## Sc1 Te3 Y1 (P21/m, #11)
DFT (r2SCAN) results
remark: doubtful
conduction-band effective mass: 0.67 mₑ

## Cl4 Ga1 O1 Ta1 (C2, #5), two-dimensional (2D) nanosheet, 2L
hybrid DFT (HSE06) results
conduction-band effective mass: 0.72 mₑ

## Ca3 S1 Te2 (P63/mmc, #194)
DFT-PBEsol results
conduction-band effective mass: 0.44 mₑ

## AuAsO4 (I-4)
DFT-PBEsol results
conduction-band effective mass: 1.89 mₑ

## O10 Ta3 V1 (P1, #1)
vdW-DF results
remark: doubtful
conduction-band effective mass: 4.49 mₑ

## Hg1 S1 Se1 Zn1 (Cm, #8)
vdW-DF-C09 results
remark: doubtful: the gap is so narrow that the bands may be inverted
conduction-band effective mass: 0.04 mₑ

## Cd1 Li8 N4 Zn1 (P2/m, #10)
DFT-PBEsol results
conduction-band effective mass: 0.59 mₑ

## Br4 Cl2 Ti1 Tl2 (C2/m, #12)
HISS+SOC results
conduction-band effective mass: 1.74 mₑ

## Al1 Ga3 Te10 (P1, #1)
r²SCAN+D3(BJ) results
conduction-band effective mass: 0.44 mₑ

## Ga2 S3 Te2 (C2/m, #12)
r²SCAN+D3(BJ) results
conduction-band effective mass: 0.37 mₑ

## CoI3 (C2/m), sheet, 3 layers
r²SCAN+rVV10 results
remark: doubtful
conduction-band effective mass: 3.98 mₑ

## Ca1 Cl1 O1 (C2/m, #12), two-dimensional (2D) nanosheet, layer count 1
vdW-DF-C09 results
remark: doubtful
conduction-band effective mass: 0.83 mₑ